Simulation summary

formula	space group	system	method	remark	result
InAs (F-43m) with F on 3.12% of the As sites (5.6×10²⁰ cm⁻³)	-	periodic array of neutral dopants, at the undoped r2SCAN+rVV10 lattice, site symmetry mm2, no spin-orbit coupling	TASK on r2SCAN geometries	not checked against measurements	conduction band edge shift ΔEc on doping (lowest split level) -1.495 eV; unfolding weight of the lowest-energy CBM sublevel 10 %; energy of the second-lowest split conduction-band-edge level in the doped crystal relative to the undoped edge 0.257 eV; spectral weight of the second-lowest CBM-derived level 79 %
the gas-phase ion-pair formation e⁻ + ZrCl3(O2CH) → ZrCl2(O2CH)⁺ + Cl⁻ + e⁻	-	-	CCSD(T)//ωB97X-D3(BJ)	not checked against measurements	Eth (thermochemical, 0 K) 8.25 eV
θ-TaN(0001), with a full layer of NH in the places of the next N	-	reaction N-H* + MoO2Cl2 → N-MoO2Cl* + HCl (first ligand exchange), 0.89 nm² cell	transition-state theory on rev-vdW-DF2//r2SCAN+rVV10	r2SCAN+rVV10 missed its lab check on barriers; a higher saddle may lie on the way; a lower path may exist; a structure isn't fully relaxed; its electronic state is in doubt	log10(k/s⁻¹) from the adsorbed state at 100 °C -1.2; log10(k/s⁻¹) from the adsorbed state at 200 °C 1.5; log10(k/s⁻¹) from the adsorbed state at 300 °C 3.2; log10(k/s⁻¹) from the adsorbed state at 400 °C 4.4
single Au atom on suspended 1H-MoS2 monolayer with a nearest opposite-face pair of S vacancies at 4% biaxial tension	-	-	r2SCAN+rVV10	not checked against measurements; leaving the opening costs more	ΔE‡ for passage through the sheet, relative to the landing site 1.04 eV
amorphous Si3N4 with 4.3 F and 4.3 NH per nm²	-	etch step (*N)2(*NH)SiF + HF(g) + NH3(g) → (*N)2SiF2···*NH2 + NH3(g) (HF adding across the Si-N back bond (to *NH), with NH3 as the proton's relay), at the Si that starts bonded to F at 1.59, N at 1.69, N at 1.80 and N at 1.84 Å, 1.16 nm² cell	RPBE//r2SCAN+rVV10	not checked against measurements; one patch of a glass that a learned potential made; one site of one small amorphous model; the surface is metastable, as it has a lower form	simultaneous adsorption energy of both reactant molecules (below zero when bound) -0.76 eV
m-hafnium oxide	-	complex formed by N at the O position and Y at the Hf position (N_O–Y_Hf), charge +3, spin 1/2, on the O site with 3 Hf at a mean 2.08 Å, about C1 symmetry, nucleus: Hf with 7 O at 2.02 to 2.26 Å and 1 N at 2.58 Å, 2.58 Å from the atom with the most spin	r2SCAN on HSE06 geometries	the isotropic part lacks core polarization	¹⁷⁷Hf Fermi contact hyperfine interaction 16.9 MHz; ¹⁷⁷Hf anisotropic hyperfine parameter b (A∥ = a + 2b) 1.09 MHz
non-crystalline In-Zn oxide of metal composition In:Zn = 5:1	-	Zn atom (bonded to 4 O at 1.90 to 2.19 Å), sample 7, generated by quenching, no defect introduced	HSE06 on r2SCAN geometries	such values missed their lab check; a learned potential made the glass	⁶⁷Zn quadrupolar coupling constant C_Q 29.7 MHz
Pca2₁ Hf0.5Zr0.5O2 with 3.12% Be on cation sites, compensated by vacancies on 1.56% of O sites	-	(111) epitaxial film, -2% biaxial strain, alloy modeled by one Zr16Hf15BeO63 SQS, polarization reversal of 32 formula units along the lowest path found without constraints	LDA	not checked against measurements	ferroelectric switching barrier 20.3 meV per formula unit
normal Ge–Ge bond with one extra F near the interface of Ge(001) with nitrided GeO2	-	Ge side of interface 2, d = 1.1 Å	HSE06	one site in one model; not checked against measurements	passivation reaction energy referenced to molecular F2 (EF at Ge mid-gap, negative = exothermic) -2.30 eV; energy of passivation by HF with elimination of 1/2 H2 (EF midway between the Ge VBM and CBM, negative if exothermic) 0.61 eV
hafnium silicate	I4_1/amd	complex formed by Al at the Si position and Ti at the Hf position (Al_Si–Ti_Hf), lowest-energy structure taken separately for each charge	HSEsol	not checked against measurements	charge-state transition level (0/−1) referenced to the VBM 0.65 eV; ∂(ε(0/-1) − E_VBM)/∂P -1 meV/GPa; ∂(E_CBM − ε(0/-1))/∂P 24 meV/GPa
4H-silicon carbide	-	complex formed by P at the Si position and a Si monovacancy (P_Si–V_Si), on a hexagonal Si lattice site and a quasi-cubic Si lattice site, respectively, total spin moment 2 μB in the -1 charge state and 1 μB in the -2 charge state	HISS	this method missed its lab check	charge-state transition level (−1/−2) referenced to the VBM 2.66 eV; charge-state transition level (−1/−2) under the CBM 1.02 eV
a-InGaZnO4 cooled at a rate of 270 × 10¹² K/s	-	O atom (of a hydroxyl; neighbours Ga at 1.89 Å (which has 5 O), In at 2.27 Å (6 O), Ga at 2.31 Å (5 O); H at 1.002 Å; 1.0 Å from the defect) at interstitial H (charge +1; as a hydroxyl; nearest metals Ga at 2.5 Å, Ga at 2.6 Å, Ga at 2.7 Å, In at 2.8 Å and Zn at 2.8 Å)	LAK with a full core hole on r2SCAN geometries	such values missed their lab check; a learned potential made the glass	chemical shift of the O K absorption edge onset vs. the same atom with the defect absent 1.66 eV; shift in the center of gravity of the O K-edge absorption relative to the same atom without the defect 0.86 eV